DFT results

Crystal & Symmetry & Case & Method & Calculated Eg [eV] \\
\hline
CCdN2 & R-3m, no. 166 & uniaxial strain ε = +0.75% along [11-20] & optB86b-vdW & 2.3 \\